Calculated properties

With PBEsol on rescaled r2SCAN geometries, we obtain for a freestanding 1.09 nm thick membrane with (112) surface orientation, made of NbP (I41md) (10 atomic planes, different top and bottom terminations (top: Nb), ordered array of 3.4 Cl adatoms per nm² on the upper surface) (remark: functionals differ widely on its moments) a density of states at the Fermi level (per atom of the conductor) of 0.487 states/(eV atom).
With harmonic transition-state theory on r2SCAN+rVV10//rev-vdW-DF2, we obtain for the reaction HCOOH* → HCO* + OH* on Ir(211) precovered with 1.6 (EtCp) per nm² (1.82 nm² surface supercell) (remark: the same calculation in rev-vdW-DF2 missed its lab check on clean surfaces' barriers) a log10 of the forward rate constant in s⁻¹ (200 °C) of 7.8, a log10 of the forward rate constant in s⁻¹ (300 °C) of 8.6, a log10 of the forward rate constant in s⁻¹ (400 °C) of 9.2 and a log10 of the backward rate constant in s⁻¹ (300 °C, per site at unit coverages) of 0.0.
With r²SCAN, we obtain for molybdenum diffusion by exchange with a vacancy in TaN (P-62m) (Ta-site substitutional–vacancy pair, vacancy also on the Ta site) (remark: not checked against measurements; may not be converged with the cell's size) a solute-vacancy binding energy (positive if they attract) of 0.41 eV.
With DD-RSH-CAM, we obtain for Mn on As's site in α-As2Te3 (C2/m) (on the 4i site with 6 Te neighbours at a mean 2.88 Å) (remark: this charge state isn't settled) a distance from the Mn atom to its nearest neighbour, Te (charge -1) of 2.86 Å and a displacement of the Mn atom from the lattice site (charge -1) of 0.11 Å.